DFT results

Compound	Symmetry	Case	Method	Remark	Result	observed
Rh2O3(II)-type aluminum oxide	-	As incorporated on the Al sublattice, 1 in 16	HISS	-	theoretical widest gap in the density of states around EF 6.443 eV; theoretical HOMO-LUMO energy gap ΔEHL 6.443 eV	undoped Al2O3 (phase not stated): band gap = 8.8 eV (approximate)
intermetallic ScAg5	F-43m, #216	-	r2SCAN	-	crystallographic density Dx 8.658 g/cc; average nearest-neighbour interatomic distance 2.859 Å; unit cell dimension a 7.653 Å; mean Ag–neighbor distance (6 nearest neighbors) 2.799 Å	-
FePd3Cu	Cmcm	(001) surface, 5.8 Å film	PBEsol	-	average nearest-neighbour interatomic distance 2.544 Å; slab thickness between the outermost nuclei 3.889 Å; shortest interatomic distance 2.510 Å	-
intermetallic Rh3CuAl2	P4/mmm, #123	Sn incorporated on the Al sublattice, 1 in 8	HSE06	-	energy of substitution 1.5 eV	-
yttrium palladium germanide Y2PdGe2	P4/mbm, #127	(100)-oriented surface, 13.5 Å film	PBEsol	-	density of states within about 0.2 eV of the Fermi energy 0.554 states/eV per atom	-
NiCoY2B2N2	P-4m2, #115	-	optB86b-vdW	-	density of states within about 0.4 eV of the Fermi energy 0.324 states/eV per atom	-
barium bismuth oxide BaBi2O6	P-31m, #162	(11-20)-oriented surface, 8.4 Å film	LDA	-	electron affinity (EA) 6.4 eV	-
barium lanthanum zinc silicide BaLaZn2Si2	P-3m1, #164	-	PBEsol	-	V/N 24 Å3/atom	-
Bi2Sr2O2Te3 (010) surface	C2/m, #12	8.5 Å film	HISS+SOC	-	theoretical VBM–CBM gap 1.5 eV	-
zinc(II) oxide	-	-	HSE06	-	theoretical widest gap in the density of states around EF 2.509 eV; theoretical HOMO-LUMO energy gap ΔEHL 2.509 eV	band gap = 3.44 eV (0 K)
LaCN2F (110) surface	P21/m, #11	9.4 Å film	HSE06	-	theoretical minimum direct band gap 4.484 eV	-
ZrPd3	I4/mmm	neutral Zr-on-Pd antisite (site 2 of 2), 32-atom cell, Zr-rich	LDA	doubtful: it includes the strain energy of another functional's geometry	E_f -0.7 eV	-
Li3PS3O	Cm, #8	-	PBEsol	-	formation energy per atom -1.3 eV atom⁻¹	-
baddeleyite titania	-	W incorporated on the Ti sublattice, 1 in 8	MN15	-	theoretical widest gap in the density of states around EF 2.534 eV; total spin magnetic moment of the cell 2 Bohr magnetons; largest single-site spin moment (m_max) 1.381 Bohr magnetons	undoped TiO2 (phase not stated): band gap = 3.2 eV (bulk)
Sn2SiGe2	C2/m, #12	-	r2SCAN	-	V/N 22 Å3/atom	-
Ba2UMnS4O2	I4/mmm	-	HSE06	-	magnetic moment 0.5 μB per atom	-
TiNi5Cu2	I4/mmm	neutral Cu vacancy, 32-atom cell	r2SCAN	-	average displacement of first-nearest-neighbor atoms away from the defect site -0.027 Å; maximum atomic displacement in the host lattice 0.037 Å	-
cesium lithium bismuth chloride Cs2LiBiCl6	Fm-3m, #225	Pb incorporated on the Bi sublattice, 1 in 4	r2SCAN	-	energy of substitution 0.9 eV	-
cesium bromide	-	film, in (10-10) orientation,, about 13 Å thick, with Tl for the outermost Cs	HSE06	-	theoretical minimum direct band gap 4.568 eV	-
CdSr2TeO6 (010) surface	C2/m, #12	8.6 Å film	mBEEF	doubtful: it includes the strain energy of another functional's geometry	surface formation energy 1.1 J/m²	-
hafnium zirconium tin sulfide Hf2ZrSnS8	C2/m, #12	freestanding sheet, 1 layer	r2SCAN+D3(BJ)	-	formation energy per atom -1.5 eV atom⁻¹	-
La3Cu	Imm2	(100) surface, 5.4 Å film	r2SCAN+SOC	-	work function φ 3.0 eV	-
CsTlF2	C2/m	(001) surface, 10.8 Å film	LDA	-	electron affinity (EA) 2.2 eV	-
ThCs2I2Br4	I4/mmm, #139	-	r2SCAN	doubtful: the cell and its end members may not have kept one structure	mixing enthalpy with respect to Fm-3m Cs2ThI6 and Fm-3m Cs2ThBr6 3.438 meV/atom	-